When the (121) surface plane of BaGa<sub>2</sub>As<sub>2</sub> [P2<sub>1</sub>/c] is calculated with the study of adsorption in HSE06+D4 (starting from r2SCAN's structures), the CO adsorption energy (HSE06+D4) is -0.36 eV.
We ran r²SCAN on Ba<sub>3</sub>AuIn [Fmmm] and found that its B<sub>0</sub> is 25 GPa.
We ran r²SCAN on CrIrO<sub>4</sub> [I4<sub>1</sub>md] and found that its shear modulus is 109 GPa and its modulus of elasticity is 286 GPa.
When the (11-1) surface plane of Ag<sub>4</sub>TeSe<sub>2</sub> [P1] is calculated with r2SCAN+rVV10 (remark: perhaps lowered by a distortion), the E<sub>surf</sub> is 0.54 J m-2.